DFT results

Within PET-OMat-S (machine-learned potential), the (010) surface of W2GeSi3 in Amm2 (4.6 Å film) is found to have a surface formation energy of 1.86 J/m2.
Within WC, the (110) surface of SrCaSbI in P4/mmm (16.5 Å film) (remark: doubtful: it includes the strain energy of another functional's geometry) is found to have a surface formation energy of 0.27 J/m2.
When Al2O3 (R-3c) is measured, the mean surface energy is 1 J/m² (from equilibrium with liquid nickel, sessile drop). The (0001) surface of α-Al2O3 in R-3c (4.4 Å film) was studied in PBEsol+D3(BJ) (remark: doubtful: it includes the strain energy of another functional's geometry), where its surface formation energy equals 2.50 J/m2.
The (100) surface plane of lanthanum silver oxysulfide (LaAgOS) in No. 129 (slab thickness = 12.3 Å) was studied in MACE-MPA-0 (machine-learned potential), where its surface formation energy equals 0.82 J/m2.
Within DFT-PBEsol, the (010) surface plane of tantalum(V) oxide (Ta2O5) in No. 65 (slab thickness = 19.7 Å) (remark: doubtful: it includes the strain energy of another functional's geometry) is found to have a surface formation energy of 0.78 J/m2.
Within DFT (r2SCAN), the NiPt3Si4(010) surface in No. 11 (slab thickness = 3.5 Å) is found to have a surface formation energy of 1.31 J/m2.
Experiment gives SiO2 (phase not stated) a mean surface energy of 0.287 J/m². Within DFT-PBE, the (001) surface plane of stishovite (silicon(IV) oxide) in No. 136 (slab thickness = 6.7 Å) is found to have a surface formation energy of 2.73 J/m2.
The (010) surface plane of molybdenum diphosphide (MoP2) in No. 36 (slab thickness = 11.1 Å) was studied in DFT-PBEsol, where its surface formation energy equals 1.59 J/m2.
In experiments on Cu (Fm-3m), the mean surface energy is 1.75 J/m² (in ultra high vacuum or helium). The (001) surface of Cu in Fm-3m (9.1 Å film) was studied in DFT-PBEsol (remark: doubtful: it includes the strain energy of another functional's geometry), where its surface formation energy equals 1.80 J/m2.
Within r2SCAN+rVV10, the MnP-type cobalt monoarsenide(010) surface (slab thickness = 3.5 Å) (remark: doubtful: it includes the strain energy of another functional's geometry) is found to have a surface formation energy of 0.97 J/m2.
the GeO4Si(100) surface in No. 4 (slab thickness = 8.8 Å) was studied in RPBE (remark: doubtful: it includes the strain energy of another functional's geometry), where its surface formation energy equals 1.14 J/m2.
Within DFT (r2SCAN), the BaGeLi2S4(100) surface in No. 121 (slab thickness = 10.0 Å) is found to have a surface formation energy of 0.50 J/m2.
The (11-20) surface of CSi3 in R3m (6.8 Å film) was studied in DFT-PBE, where its surface formation energy equals 0.93 J/m2.
Within DFT (LDA), the (100) surface of TiMo in Cmmm (7.9 Å film) is found to have a surface formation energy of 2.97 J/m2.
the Ni2S2Tl(100) surface in No. 139 (slab thickness = 7.4 Å) was studied in MACE-MPA-0 (machine-learned potential), where its surface formation energy equals 0.12 J/m2.
the delafossite CoO2Pd(10-10) surface in No. 166 (slab thickness = 6.6 Å) was studied in PW91 (remark: doubtful: it includes the strain energy of another functional's geometry), where its surface formation energy equals 1.94 J/m2.
Within DFT-PBEsol, the CoPtSi4(11-20) surface in No. 166 (slab thickness = 5.9 Å) (remark: doubtful: it includes the strain energy of another functional's geometry) is found to have a surface formation energy of 1.62 J/m2.
Within DFT (r2SCAN), the PSnSr(100) surface in No. 129 (slab thickness = 8.6 Å) (remark: doubtful: it includes the strain energy of another functional's geometry) is found to have a surface formation energy of 0.76 J/m2.
the GeNiPtSi(010) surface in No. 26 (slab thickness = 5.9 Å) was studied in DFT-PBE (remark: doubtful: it includes the strain energy of another functional's geometry), where its surface formation energy equals 1.73 J/m2.
Within DFT-PBEsol, the (101) surface of Li4WO4 in I4/m (11.6 Å film) is found to have a surface formation energy of 0.34 J/m2.
The (001) surface plane of gold diantimonide (AuSb2) in No. 205 (slab thickness = 6.8 Å) was studied in DFT-PBE (remark: doubtful: the cells may differ in a second way, such as a distortion that only some of them made, so their differences needn't come from the stated change), where its surface formation energy equals 0.40 J/m2.
the MoSi6W2(001) surface in No. 21 (slab thickness = 13.2 Å) was studied in PET-OMat-S+D3(BJ) (machine-learned potential), where its surface formation energy equals 2.44 J/m2.
the AlGa2NP2(100) surface in No. 44 (slab thickness = 5.4 Å) was studied in PW91 (remark: doubtful: it includes the strain energy of another functional's geometry), where its surface formation energy equals 0.99 J/m2.
The (001) surface of Ni2PdSb4 in C2/m (15.9 Å film) was studied in DFT-PBEsol, where its surface formation energy equals 0.63 J/m2.